First-principles data

[PBEsol] SnHgZn2S4 (I-42m), -2% biaxial strain in the (001) plane (remark: doubtful): mean electron effective mass = 0.35 m_e
[PBEsol] ZnSn₂O₅ (C2/c, monoclinic): mean electron effective mass = 0.23 m_e
[r²SCAN] Y₃ScO₆ (R3̄, rhombohedral), +2.25% biaxial strain in the (10-10) plane, other dimensions held: mean electron effective mass = 0.56 m_e
[HSE06] CrFCl₂ (Immm, orthorhombic), +2% biaxial strain in the (001) plane (remark: doubtful: the k-points may have missed a band edge, or a crossing of bands): mean electron effective mass = 1.14 m_e
[HSE06] aluminum selenide (Al₂Se₃) (Imm2, orthorhombic) (remark: doubtful): mean electron effective mass = 0.36 m_e
[mBJ] RbCrSe₂O₈ (P3̄, trigonal), on the lattice of RbCrS2O8 (remark: doubtful): mean electron effective mass = 3.69 m_e
[r2SCAN-L] Pb₂HgSn₃S₆ (C2/m, monoclinic): mean electron effective mass = 0.18 m_e
[r²SCAN] LiYTi2O6 (R3), +1% uniaxial strain along [11-20] (remark: doubtful): mean electron effective mass = 1.93 m_e
[mBJ] CsSrBi (P4/nmm, tetragonal), at 2 GPa: mean electron effective mass = 0.25 m_e
[HSE06] H₄SnNCl₃ (R3, rhombohedral): mean electron effective mass = 0.80 m_e
[BEEF-vdW] Rb₂SnSb₂ (Ibam, orthorhombic): mean electron effective mass = 1.36 m_e
[PBEsol] Mg₂CdHgTe₄ (I4̄, tetragonal), +3% biaxial strain in the (001) plane, other dimensions held: mean electron effective mass = 0.09 m_e
[vdW-DF-C09] C₁₈H₁₄N₂S₄ (P2₁/c, monoclinic), -0.5% biaxial strain in the (100) plane (remark: doubtful): mean electron effective mass = 3.11 m_e
[LDA+U] CsKReBr₆ (F4̄3m, cubic) (remark: not the ground state; doubtful: the gap is so narrow that the bands may be inverted): mean electron effective mass = 0.91 m_e
[r²SCAN] Zr₂Pt₂GaBi (I4̄2d, tetragonal), +1% biaxial strain in the (110) plane: mean electron effective mass = 0.83 m_e
[vdW-DF2] GaBN₂ (P4̄m2, tetragonal), +1% uniaxial strain along [110] (remark: doubtful: the result may have an error that comes from the set-up or the analysis): mean electron effective mass = 0.49 m_e
[rVV10] C₆H₄F₄Br₂Bi₂ (P1̄, triclinic): mean electron effective mass = 1.33 m_e
[vdW-DF3-opt2] Cs₂YScSe₄ (P3̄m1, trigonal), on the lattice of Cs2YScS4: mean electron effective mass = 0.48 m_e
[HSE06+D3(BJ)] urea phase IV (CH₄N₂O), at 2 GPa: mean electron effective mass = 1.81 m_e
[HSE06] Na₃Ba₃As₂Bi (P6̄2m, hexagonal), at 4.5 GPa: mean electron effective mass = 0.27 m_e
[r²SCAN] Pb2Hf7O16 (R-3), +1.8% shear strain between [1-100] and [0001]: mean electron effective mass = 0.77 m_e
[optB86b-vdW] C₈H₆N₂O₂S₄ (P1̄, triclinic), at 1.5 GPa: mean electron effective mass = 0.82 m_e
[LDA] C₁₂H₈AgN₅O₃ (C2, monoclinic): mean electron effective mass = 2.51 m_e
[vdW-DF-cx] MgZn₂Cl₆ (C2/m, monoclinic), -2.25% biaxial strain in the (001) plane: mean electron effective mass = 0.45 m_e
[r²SCAN] lanthanum niobate (LaNbO₄) (I4₁/amd, tetragonal): mean electron effective mass = 1.11 m_e
[revTPSS] KBeP (P6₃/mmc, hexagonal): mean electron effective mass = 0.43 m_e
[r2SCAN+D3(BJ)] ScHI₂ (R3m, rhombohedral), +3% shear strain between [1-100] and [0001] (remark: doubtful: the result may have an error that comes from the set-up or the analysis): mean electron effective mass = 1.06 m_e
[PBEsol] orthorhombic lanthanum indate (Pnma, orthorhombic), -1.2% biaxial strain in the (001) plane: mean electron effective mass = 0.48 m_e
[mTASK] Li₉BiSb₂ (Immm, orthorhombic) (remark: doubtful): mean electron effective mass = 0.40 m_e
[LDA] Mg₃SSe₂ (Immm, orthorhombic) (remark: doubtful): mean electron effective mass = 0.29 m_e
[AK13] GaSF (P3m1, trigonal), at 0.5 GPa: mean electron effective mass = 0.40 m_e
[LDA] GeI2 (P63mc): mean electron effective mass = 0.27 m_e